{"compound": "(La + Cl)-doped rutile TiO2 (16-f.u. cell, 1 Ti replaced with La, 1 O replaced with Cl)", "system": "lowest arrangement found, stress-free, space group Cm", "method": "DD-PBE0 on r²SCAN+rVV10 geometries", "remark": "not checked against measurements; the rutile cell can't hold a distortion that may lower it; its symmetry isn't settled", "calculated Eg [eV]": 3.5}
{"compound": "HfO2 (polar orthorhombic Pca2₁) doped with Sc on 12.5% of the cation sublattice and charge-balanced by vacancies on 3.12% of O sites", "system": "(001) film at 0% biaxial strain, one quasi-random Hf28Sc4O62 cell, lowest unconstrained path found for polarization reversal in 32 formula units", "method": "HSE06 on r²SCAN+rVV10 geometries", "calculated Eg (at the transition state) [eV]": 5.2}
{"compound": "rs-GaN with 12.5 cation% Mg and 12.5 cation% Ge", "system": "stress-free, one quasi-random Ga36Mg6Ge6N48 cell", "method": "HSE06 on r²SCAN+rVV10 geometries", "remark": "this method missed its lab check", "calculated Eg (counting any defect levels) [eV]": 2.1}
{"compound": "orthorhombic HfO2 (Pbcn, nonpolar) doped with 3.12 cation% Sc and 1.56 anion% H", "system": "stress-free, one quasi-random Hf31ScO63H cell", "method": "HSE06 on r²SCAN+rVV10 geometries", "remark": "not checked against measurements", "calculated Eg (counting any defect levels) [eV]": 6.4}
{"compound": "tetragonal (P42/nmc) HfO2 doped with 12.5 at.% Ti (cation basis)", "system": "clamped to the polar phase's (001) plane at 0% biaxial strain, in its own lowest orientation, one quasi-random Hf28Ti4O64 cell", "method": "DFT-r2SCAN", "remark": "not checked against measurements; the tetragonal cell is distorted, and is tetragonal only on average", "calculated Eg (counting any defect levels) [eV]": 3.7}
{"compound": "Ce-substituted Pbca HfO2 (antipolar orthorhombic), Ce/(all cations) = 12.5%", "system": "clamped to the polar phase's (111) plane at -2% biaxial strain, in its own lowest orientation, one quasi-random Hf28Ce4O64 cell", "method": "DFT-PBEsol", "remark": "not checked against measurements", "calculated Eg (counting any defect levels) [eV]": 2.2}
{"compound": "Y-doped tetragonal (P42/nmc) HfO2 with Y on 6.25% of cation sites and compensating vacancies on 1.56% of O sites", "system": "clamped to the polar phase's (111) plane at +2% biaxial strain, in its own lowest orientation, one quasi-random Hf30Y2O63 cell", "method": "HSE06 on r²SCAN+rVV10 geometries", "remark": "not checked against measurements; the tetragonal cell is distorted, and is tetragonal only on average", "calculated Eg (counting any defect levels) [eV]": 6.0}
{"compound": "layered hexagonal (held flat) ZnS", "system": "stress-free", "method": "HSE06 on r²SCAN+rVV10 geometries", "remark": "this method missed its lab check", "calculated Eg [eV]": 2.5}
{"compound": "wurtzite AlN with 2.08% of the anions replaced by P", "system": "stress-free, Al48PN47 cell, lowest unconstrained path found for polarization reversal in 48 formula units", "method": "HSE06 on r²SCAN+rVV10 geometries", "calculated Eg (at the transition state) [eV]": 4.4}
{"compound": "wurtzite AlN with Ca on 12.5% of the cation sites and Sn on 12.5% of the cation sites", "system": "stress-free, one quasi-random Al36Ca6Sn6N48 cell, uniform polarization reversal through the layered hexagonal structure", "method": "HSE06 on r²SCAN+rVV10 geometries", "calculated Eg (at the transition state) [eV]": 2.5}
{"compound": "an α-In2Se3-type monolayer of Al2Se2Te (Se-Al-Se-Al-Te from the bottom)", "system": "relaxed from a polar start, fourfold metal below and sixfold above", "method": "DFT-r2SCAN", "remark": "not checked against measurements", "calculated Eg [eV]": 0.7}
{"compound": "non-polar orthorhombic (Pbcn) Hf0.5Zr0.5O2 with Mg on 3.12% of the cation sites and Ta on 6.25% of the cation sites", "system": "stress-free, one quasi-random Zr15Hf14Ta2MgO64 cell", "method": "HSE06 on r²SCAN+rVV10 geometries", "remark": "not checked against measurements", "calculated Eg (counting any defect levels) [eV]": 5.8}
{"compound": "Ga-doped wurtzite Zn0.67Mg0.33O with Ga on 4.17% of cation sites and charge-compensating vacancies on 2.08% of cation sites", "system": "stress-free, one quasi-random Zn29Mg16Ga2O48 cell", "method": "DFT-HSE06", "remark": "this method missed its lab check", "calculated Eg (counting any defect levels) [eV]": 2.7}
{"compound": "bilayer of GaSe-type GaInS2 (S-In-Ga-S from the bottom) on SnS2 in AbC BccB stacking", "system": "sites lettered from the bottom, anions in capitals, strained to a common lattice", "method": "DFT (LDA)", "remark": "not checked against measurements", "calculated Eg [eV]": 1.1}
{"compound": "monolayer H-MoTe2 on a polar monolayer of CuGaP2Se6", "system": "√3×√3 on 1×1 cells, rotated by 30°, the polar layer strained to fit, the polar layer's dipole away from H-MoTe2, which lies on its side without the Cu", "method": "HSE06 on r²SCAN+rVV10 geometries", "remark": "not checked against measurements; the polarity is only the starting one, as the polar layer doesn't keep both", "calculated Eg [eV]": 1.3}
{"compound": "monoclinic Hf0.5Zr0.5O2, space group P21/c, with Ga on 6.25% and P on 6.25% of cation sites", "system": "stress-free, one quasi-random Hf14Zr14Ga2P2O64 cell", "method": "r²SCAN+rVV10", "remark": "not checked against measurements", "calculated Eg (counting any defect levels) [eV]": 4.2}